Computed values

With r²SCAN+rVV10, we obtain for a gain peak (mostly the O-H stretch of OH bonded to Si; the lower in wavenumber of 2 such) in the infrared difference spectrum (after less before, reacting groups only, field normal to the surface, 20 cm-1 line width) of the step O-H* + O-Ru(C5H5)* → (O)2Ru* + CpH (earlier: RuCp2 binds at O-H and loses Cp as CpH) on amorphous SiO₂ surface model (OH coverage = 4.1 nm⁻²) (computational cell 1.5 nm² in area) (remark: not checked against measurements; one small patch, and a learned potential made the glass; the product may have lower forms) an infrared intensity per cell of a single line as high as the gain peak of 11 km/mol.